Task: estimate the MACE-MPA-0 (machine-learned potential) result for Sr2TiRuO6 [P4/mmm].
Answer: formation energy per atom -2.60 eV atom⁻¹

Task: estimate the PET-OMat-S (machine-learned potential) result for ordered In0.6Al0.4P [R3m].
Answer: formation energy per atom -0.36 eV atom⁻¹

Q: What does SevenNet-0 (machine-learned potential) give for boron nitride (BN) [P-6m2] (WC-type starting geometry) (remark: doubtful: it includes the strain energy of another functional's geometry)?
A: The formation energy per atom is 1.34 eV atom⁻¹.
Measurements on BN (hexagonal, P63/mmc) find a formation enthalpy of -254.4 kJ/mol (298 K).

Q: What does WC give for Ti3CN2 [Immm] (remark: doubtful: it includes the strain energy of another functional's geometry)?
A: The formation energy per atom is -1.64 eV atom⁻¹.

Task: estimate the DFT (PBE) result for MnFePd6 [P4/mmm].
Answer: formation energy per atom -0.17 eV atom⁻¹

Q: What does DFT (PBE) give for ordered PdGe0.25Si0.75 [Pm]?
A: The formation energy per atom is -0.51 eV atom⁻¹.

Task: estimate the PET-OMat-S (machine-learned potential) result for ZrSn2S3Se3 [P3m1] (remark: doubtful: it includes the strain energy of another functional's geometry).
Answer: formation energy per atom -0.71 eV atom⁻¹

Q: What does DFT (PBE) give for HfMn4Al8 [I4/mmm]?
A: The formation energy per atom is -0.34 eV atom⁻¹.